Calculated properties

At the r2SCAN level, Pt4NiPdSi3 (Pm) (remark: doubtful: it includes the strain energy of another functional's geometry) shows a mixing enthalpy with respect to Amm2 Pt4Pd2Si3 and Amm2 Pt4Ni2Si3 of -7.963 meV atom⁻¹.